{"formula": "GaN", "case": "Au_Ga, charge 0, spin 1, about Cs symmetry, nucleus: Ga with 4 N at 1.94 to 1.95 Å, 3.24 Å from the atom with the most spin, mean of 2 alike", "xc": "PBEsol on HSE06 geometries", "remark": "the ground state is unsure", "quadrupole coupling eQVzz/h of ⁶⁹Ga [MHz]": 6.65, "net spin on the atom (in its Voronoi cell) [electrons]": 0.002}
{"formula": "β-Ga₂O₃", "case": "Be_Ga–Liᵢ center, charge +1, spin 1/2, on the Ga site with 4 O at a mean 1.84 Å, about Cs symmetry, nucleus: Ga with 4 O at 1.82 to 1.89 Å, 4.25 Å from the atom with the most spin, mean of 2 alike", "xc": "DD-PBE0 on HSE06 geometries", "quadrupole coupling eQVzz/h of ⁶⁹Ga [MHz]": 20.8, "net spin on the atom (in its Voronoi cell) [electrons]": 0.001}